Calculated properties

PET-MAD-S 1.6 (machine-learned potential) run on K4Au4SnGe [C2] finished: shear modulus (Hill average) = 11.97 GPa, Young's modulus (Hill average) = 31.47 GPa, Poisson's ratio (Hill average) = 0.314, longitudinal speed of sound in a polycrystal = 2.565 km/s, transverse speed of sound in a polycrystal = 1.336 km/s, elastic Debye temperature = 146.4 K